First-principles data

## C$_2$Cl$_4$N$_3$P in Cmcm
LDA results
average electron effective mass: 3.80 m0

## PtSn3S6Se2 in C2
r²SCAN results
remark: doubtful
average electron effective mass: 0.44 m0

## C14H8S2 in P21/c, on the lattice of C14H8Se2
rVV10 results
remark: doubtful
average electron effective mass: 2.50 m0

## BaCaBiBr in R$\bar{3}$m, -3% uniaxial strain along [1-100]
LDA (VWN) results
average electron effective mass: 0.20 m0

## C$_{11}$H$_{17}$NO$_3$ in P1, -0.75% uniaxial strain along [001]
HSE06+D3(BJ) results
remark: doubtful
average electron effective mass: 4.26 m0

## magnesium thioaluminate in R$\bar{3}$m
PBEsol results
average electron effective mass: 0.46 m0

## ordered W$_{0.75}$Mo$_{0.25}$O$_3$ in I4mm, at 9 GPa
PBEsol results
remark: doubtful
average electron effective mass: 0.23 m0

## CdZn$_6$Se$_7$ in R3m
r2SCAN+D3(BJ) results
average electron effective mass: 0.12 m0